Calculated properties

Calculations on the solution-phase reaction [As(C6H4O2)(OH)4]⁻ + C6H6O2 ⇌ [As(C6H4O2)2(OH)2]⁻ + 2 H2O in water (ligand, in any protonation state: catecholate) with ωB97M-V/SMD//B3LYP-D4 with no outer waters (remark: not checked against measurements, and ωB97M-V/SMD's mean absolute error on binding constants is 9.3 log units) yield a base-10 logarithm of the equilibrium constant at 25 °C of 6.2 and a standard Gibbs free energy change for the reaction at 25 °C of -35.2 kJ mol⁻¹. Calculations on the band of the bend of OH bonded to Ta (mixed with the antisymmetric Ta-O stretch of OH bonded to Ta; the 3rd highest in wavenumber of 3 such; one mode per cell) at the reacting site before the step Ta-O-H* + HfCl4 → Ta-O-HfCl3* + HCl (earlier: TaCl5 binds at O-H and loses Cl as HCl, then H2O replaces the grafted group's Cl with OH, releasing HCl (four times)) on low-cristobalite SiO2(101) (single-silanol coverage: 4.9 nm⁻²) (computational cell 1.6 nm² in area) with DFT (PBEsol) (remark: such values missed their lab check in r2SCAN+rVV10) yield a wave number (harmonic) of 524 cm⁻¹. With HSE06 hybrid DFT, we obtain for the yttrium-scandium pair (Y_Zr–Sc_Hf) in HfZrO4 (Pc) (polar orthorhombic phase, Hf and Zr in alternate (001) planes, charge -1, spin 1/2, about C1 symmetry, nucleus: Sc with 7 O at 2.11 to 2.33 Å, part of the defect, 2.12 Å from the atom with the most spin) (remark: transition-metal guests' couplings missed their lab check; this charge is never the stable one) a ⁴⁵Sc principal hyperfine coupling constant (smallest in magnitude) of -14.8 MHz, a ⁴⁵Sc A-tensor principal component of intermediate magnitude of -15.3 MHz, a principal ⁴⁵Sc hyperfine coupling constant (largest in magnitude) of -15.7 MHz and a core contribution to the ⁴⁵Sc Fermi contact term of 1.52 MHz. With r2SCAN+rVV10, we obtain for the etch step (*Ge)(*GeF)2GeF + HCl(g) → (*Ge)(*GeF)GeClF + *GeHF (HCl breaking the Ge-Ge chain bond) on F-terminated Ge(110) (one F per surface Ge atom) (simulation box with 1.36 nm² in-plane area) (remark: its k-points omit Γ, so the gap may be too wide) a highest occupied level of the slab relative to the vacuum level before reaction of -7.59 eV and a slab LUMO energy vs. vacuum before the reaction step of -5.52 eV. With r2SCAN on r2SCAN+rVV10 geometries, we obtain for one Ne atom in amorphous Y2Si2O7 (at one cell's lowest site, centred 2.5 Å from the nearest atom of the undisturbed glass, closest contact Ne to O 2.56 Å) (remark: not checked against measurements; a learned potential made the glass) an incorporation energy relative to the isolated gas species (negative if bound) of 0.14 eV. With r2SCAN molecular dynamics, we obtain for the recoil ejection of HfBr from the surface of initially bare monoclinic HfO2(-111), then modified (O replaced by 2 Br: 0.8 per nm²) (kick along the outward normal to the group HfBr as a whole with ligands that it shared with its neighbours, which has 6 Hf-O and 1 Br-Hf bonds to the surface and whose Hf lies 2.67 Å below the highest atom, 1.31 nm² cell at 0 K, one trajectory after a recoil of 20.61 eV) a net potential-energy increase ΔEp after 120.48 fs of 10.75 eV, a net potential-energy increase ΔEp after 143.96 fs of 11.69 eV, a net potential-energy increase ΔEp after 170.73 fs of 12.44 eV, a net potential-energy increase ΔEp after 199.67 fs of 14.20 eV, a net potential-energy increase ΔEp after 229.71 fs of 13.64 eV and a net potential-energy increase ΔEp after 262.84 fs of 13.39 eV. Calculations on a surface O atom (bonded to 2 H and Zn; donating 2 H bonds to O; 0.6 Å above the adsorbate-free surface's top heavy atom) beside intact adsorbed HfCl4 on hydroxyl-covered wurtzite-type ZnO(0001) bearing 5.6 bridge-bonded OH groups per square nanometer (areal coverage of 0.92 per square nanometer) with PBEsol ΔSCF on r2SCAN+rVV10 geometries (remark: its lab check passed, but had no case like this; the slab has an unscreened polarization field; the slab's own field lowers the top's lines by roughly 0.2 eV against the substrate's; a bond of the surface opens) yield an O 1s binding energy (referenced to the vacuum level of the adsorbate-free surface, calibrated to one measured line) of 535.77 eV and a XPS chemical shift of O 1s from the substrate component of 2.25 eV. With HSE06 ΔSCF on r2SCAN geometries, we obtain for an In atom (with a share of the trapped electrons; neighbours O at 2.06, 2.15, 2.30 and 2.40 Å; H at 1.75 Å; nearest metal Ga at 3.24 Å; 1.75 Å from the defect) at an O vacancy with one H 2.7 Å away (charge -1; as H on metal; the missing O was bonded to 3 In; the metals nearest to the vacant site are Ga at 1.6 Å, In at 2.1 Å, In at 2.1 Å, In at 2.2 Å and In at 3.9 Å) in amorphous In-Ga-Zn oxide (In:Ga:Zn = 10:1:1) (remark: not checked against measurements; a learned potential made the glass; it may ionize in a larger cell; metals trap two of the electrons, and in HSE06 such forms are almost never as stable as charge +1; without the cell's charged background, about 0.2 eV higher per unit of positive charge) a XPS chemical shift ΔEb of the In 3d level relative to its mean in the defect-free film of -0.07 eV. With HSE06 on r2SCAN geometries, we obtain for an O atom (bonded to 3 Ga; to 2 Ga and 1 Zn without the defect; 2.11 Å from the defect) at an O vacancy (charge +2; the missing O was bonded to 3 Ga; nearest metals Ga at 1.9 Å, Ga at 1.9 Å, Ga at 2.1 Å, Ga at 3.2 Å and Zn at 3.5 Å) in amorphous ternary oxide containing gallium and zinc in a mole ratio of 2 to 1 (remark: such values missed their lab check; a learned potential made the glass; includes a lasting rearrangement of the glass) a NQCC C_Q for ¹⁷O of 4.64 MHz. With binary-encounter-Bethe (BEB) theory on G0W0 levels//ωB97X-D3(BJ), we obtain for gaseous IrO2F2 (name: difluorodioxoiridium) (remark: not checked against measurements) a total electron-impact ionization cross section at 100 eV of 10.0 Å², a total electron-impact ionization cross section at 200 eV of 8.99 Å², a total electron-impact ionization cross section at 500 eV of 5.83 Å² and a total electron-impact ionization cross section at 1000 eV of 3.69 Å². With harmonic transition-state theory on rev-vdW-DF2, we obtain for SiClCH2CHCH2* → SiCH2CHCH2* + Cl* on the Ni/Si-terminated NiSi(010) surface (lattice parameters b < a < c) (remark: this method missed its lab check on barriers) a lg(k_fwd/s⁻¹) at 200 °C of 9.3, a lg(k_fwd/s⁻¹) at 300 °C of 9.9, a lg(k_fwd/s⁻¹) at 400 °C of 10.3 and a log₁₀(k_−1/s⁻¹), reverse step, per site with θ = 1 for each reacting adsorbate, T = 300 °C of 10.4. Calculations on an O atom (neighbours Ga at 1.81 Å (which has 4 O), Ga at 1.83 Å (4 O), Ga at 1.90 Å (3 O); 3.01 Å from the defect) at an O vacancy with one H 2.6 Å away (charge -1; as H on metal; the missing O was bonded to 4 Ga; the metals nearest to the vacant site are Ga at 1.5 Å, Ga at 1.8 Å, Ga at 2.3 Å, Ga at 2.3 Å and Ga at 3.3 Å) in non-crystalline Ga2O3 with LAK on r2SCAN geometries (remark: such values missed their lab check; a learned potential made the glass; metals trap two of the electrons) yield a NQCC C_Q for ¹⁷O of 5.30 MHz and an asymmetry parameter of the nuclear quadrupole interaction of 0.21. With r2SCAN+rVV10, we obtain for a single tungsten adatom on rhodium (111) subjected to 3% in-plane biaxial compression (remark: not checked against measurements; the slab's magnetism may be an artefact) an Ea for hopping along the fast-diffusion direction of 0.348 eV. With r2SCAN molecular dynamics, we obtain for the O PKA in InGaZnO4 (Ga/Zn-ordered layered cell with b shortest and c longest, coordinated by 1 Ga and 3 In, 182-atom cell, 0 K, kick direction [1 -0.25 -0.31], 65° off the closest bond direction, missing the O atom 4.5 Å downrange by 0.7 Å, one MD trajectory at 13.1 eV recoil energy) (remark: may be off, as a trajectory didn't conserve energy well) a PKA displacement magnitude Δr(t = 2.68 fs) of 0.34 Å, a PKA displacement magnitude Δr(t = 4.48 fs) of 0.55 Å, a PKA displacement magnitude Δr(t = 6.29 fs) of 0.77 Å, a PKA displacement magnitude Δr(t = 8.14 fs) of 0.98 Å, a PKA displacement magnitude Δr(t = 13.02 fs) of 1.51 Å and a PKA displacement magnitude Δr(t = 18.48 fs) of 2.00 Å. Calculations on layered perovskite Sr5Ti4O13 (Ruddlesden-Popper type) with Ca occupying 2 of the Sr sites in every 2 formula units (lowest arrangement found, stress-free, space group Cc, the ideal Ruddlesden-Popper cell's axes a ≤ b, single domain at 0 K and fixed strain) with r2SCAN+rVV10 with PBEsol's Born charges and ε∞ (remark: this method missed its lab check; functionals disagree over twofold along one direction; the cell is polar, so this may be a frozen ferroelectric's response) yield a mean static relative permittivity of 192, a static κ along the a axis of 264, a static relative permittivity along the b axis of 264 and a static dielectric constant along c of 49.0. With HISS, we obtain for the platinum-nitrogen pair (Pt_Si–N_Si) in Si (spin-polarized, total moment 0 μB at charge state +1 and 1 μB at charge state 0) (remark: one charge is never the lowest (negative U); from an extrapolated curve; such barriers missed their lab check, and real ones can be far lower) an Eb,n (classical, CC diagram, q = +1 before capture) of 0.75 eV. With HSE06 on r2SCAN+rVV10 geometries, we obtain for vacancy-compensated Sc-doped HfO2 in the antipolar Pbca structure, 12.5% Sc on cation sites, 3.12% V_O on O sites (film constrained in plane to the (111) net of the polar phase, biaxially strained by -2%, own lowest-energy orientation, alloy modeled by one Hf28Sc4O62 SQS) (remark: not checked against measurements) a total energy relative to the ferroelectric orthorhombic (Pca2_1) film of -9.5 meV per formula unit. Calculations on niobium incorporated on the cadmium sublattice in cadmoselite (CdSe) (dopant-favourable growth limit, (Δμ_Nb, Δμ_Cd) = (-0.47, 0) eV with respect to the elements) with r2SCAN+rVV10 with HSE06 band edges (remark: an unsure finite-size correction; not checked against measurements) yield an E_f(q = +3, EF = E_VBM) of -0.49 eV. With r2SCAN meta-GGA, we obtain for wurtzite AlN with Li on 4.17% of the cation sites and Ta on 4.17% of the cation sites (stress-free, one quasi-random Al44Li2Ta2N48 cell, uniform polarization reversal through the layered hexagonal structure) (remark: not checked against measurements) a polarization reversal barrier of 168.0 meV per formula unit, an energy difference between the reversed and initial states at fixed dopant positions of 4.8 meV per formula unit and a ½ΔP on switching, c-axis component of 130.7 μC cm⁻². Calculations on the reaction Hf-O + HBr → Hf-Br + H-O of one molecule with one Hf-O bond in glassy HfAl2O5 (at one 2.11 Å bond between the attacked Hf (bonded to 7 O) and the leaving O (bonded to 3 Hf and 1 Al, at 93°, 105° and 150° to the bond), selected for its low transition state) with r2SCAN+rVV10 (remark: a learned potential made the glass; the molecule falls apart with no barrier; the attacked bond doesn't fully break) yield a calculated cell bandgap at the Γ point after the reaction of 4.41 eV. Calculations on the gas-phase dissociation Hf(OMe)4(OMe2) → Hf(OMe)4 + Me2O with PBE0-D3(BJ)//ωB97X-D3(BJ) (remark: not checked against measurements) yield a BDE(0 K) of 0.40 eV. With harmonic transition-state theory on r2SCAN+rVV10//rev-vdW-DF2, we obtain for MoBr4* + SiCl3* → MoBr3* + SiBrCl3* over the Si-terminated (10-11) surface of the hexagonal polymorph of MoSi2 (remark: the same calculation in rev-vdW-DF2 missed its lab check on barriers; the surface itself rearranges) a log10 of the forward rate coefficient in s⁻¹ per surface site at 200 °C, for unit coverages of the reactants of -8.3, a log10 of the forward rate coefficient in s⁻¹ per surface site at 300 °C, for unit coverages of the reactants of -4.7, a log10 of the forward rate coefficient in s⁻¹ per surface site at 400 °C, for unit coverages of the reactants of -2.1 and a log₁₀(k_−1/s⁻¹), reverse step, per site with θ = 1 for each reacting adsorbate, T = 300 °C of -1.4. Calculations on S on O's site in MgAl2O4 spinel (Fd-3m) with G0W0@r2SCAN + r2SCAN relaxation energies (remark: an unsure finite-size correction; the host's gap may be too narrow; not converged with the cell's size; not checked against measurements) yield a (4+/2+) charge transition level above the VBM of 1.73 eV. Calculations on ZrO2:Al (Pca2₁, 12.5% cation-site substitution, 3.12% of O sites vacant for charge balance) ((111) film, εxx = εyy = +2%, single SQS cell (Zr28Al4O62)) with DFT (PBEsol) (remark: not checked against measurements; the polar phase is strongly distorted) yield an a-axis lattice constant of 5.245 Å, a b-axis lattice constant of 5.036 Å and a lattice constant c of 5.098 Å. Calculations on an In atom (bonded to 5 O; to 6 O without the defect; 2.59 Å from the defect) at an O vacancy holding one H (charge +1; as H on metal; the missing O was bonded to 4 In; nearest metals In at 2.2 Å, In at 2.4 Å, In at 2.6 Å, In at 2.7 Å and Ga at 2.9 Å) in amorphous In-Ga oxide (In:Ga = 3:1) with r2SCAN meta-GGA (remark: not checked against measurements; a learned potential made the glass; without the cell's charged background, about 0.2 eV higher per unit of positive charge; with the core hole its sign may differ) yield an initial-state chemical shift of the In 1s binding energy from its mean in the defect-free film of 0.11 eV and an In 1s BE shift (initial state only, same atom, defective minus pristine) of 0.46 eV. Calculations on a C atom (bonded to 3 C and N; one of 2 alike) of intact adsorbed Mo(NtBu)2(NMe2)2 on (2×2)-O/Ru(0001) (0.25 ML, hcp hollow) (areal coverage of 0.57 per square nanometer) with r2SCAN+rVV10 yield a length of the shortest carbon–carbon bond of 1.52 Å, a maximum C–C bond length of 1.53 Å, a d_C-N of 1.52 Å and a vertical distance above the highest heavy atom of the adsorbate-free surface of 1.9 Å. Calculations on an O atom (bonded to 3 In; 3.56 Å from the defect) at an O vacancy with one H 2.8 Å away (charge -1; as H on metal; the missing O was bonded to 4 In; the metals nearest to the vacant site are In at 1.8 Å, In at 2.1 Å, In at 2.1 Å, In at 2.6 Å and In at 3.7 Å) in non-crystalline In2O3 with HSE06 on r2SCAN geometries (remark: such values missed their lab check; a learned potential made the glass; it may ionize in a larger cell; metals trap two of the electrons, and in HSE06 such forms are almost never as stable as charge +1) yield a NQCC C_Q for ¹⁷O of 4.83 MHz. With TASK on r2SCAN+rVV10 geometries, we obtain for a polar Pca2_1 Hf0.5Zr0.5O2(001) slab between the (110) faces of two molybdenum electrodes shorted together (8 cation planes thick, ordered alloy, bcc Mo strained to fit the film, abrupt single-domain model, polarization counted from cubic fluorite, with 1 O added for each outermost cation at its top interface) (remark: not checked against measurements) a ferroelectric modulation of the two-interface mean electron barrier (P↑ minus P↓) of -0.17 eV. Calculations on the nitrogen-calcium pair (N_O–Ca_Y) in cubic Y2O3 (charge -1, spin 1/2, on the Y site with 6 O at a mean 2.28 Å, about C1 symmetry, nucleus: Ca with 5 O at 2.29 to 2.41 Å and 1 N at 2.51 Å, part of the defect, 2.51 Å from the atom with the most spin) with HSE06 hybrid DFT (remark: the isotropic part lacks core polarization) yield a ⁴³Ca Fermi-contact hyperfine constant of -11.7 MHz and an anisotropic ⁴³Ca hyperfine constant b (A∥ = a + 2b) of -3.26 MHz. With r2SCAN ΔSCF on HSE06 geometries, we obtain for a C atom (bonded to 4 Si at 1.86 to 1.95 Å; 3.1 Å from the defect's centre; 3.7 Å into the 4H-SiC from the interface) at a C vacancy (charge +2; 5.6 Å into the 4H-SiC from the interface) in a stack of SiO2 on 4H-SiC(1-100) (remark: atoms' shifts narrowly missed their lab check; one small model of the interface) a C 1s binding energy shift with respect to the same atom without the defect of 0.88 eV. With HSE06 hybrid DFT, we obtain for rhodium incorporated on the lead sublattice in tetragonal PbTiO3 a highest thermodynamically stable charge state of 1 e and a lowest charge state that is stable of -1 e. Calculations on the bimolecular gas-phase insertion step SiHCl + SiCl(CH3)3 → CH3Si(CH3)2SiHCl2 with transition-state theory with Eckart tunneling on CCSD(T)//ωB97X-D3(BJ) (remark: the same calculation in ωB97M-V missed its lab check on rates; may be far slower at low pressure) yield a log₁₀[k∞(100 °C)/(cm³ molec⁻¹ s⁻¹)] of -18.6, a log₁₀[k∞(200 °C)/(cm³ molec⁻¹ s⁻¹)] of -17.8, a log₁₀[k∞(300 °C)/(cm³ molec⁻¹ s⁻¹)] of -17.2 and a log₁₀[k∞(400 °C)/(cm³ molec⁻¹ s⁻¹)] of -16.8.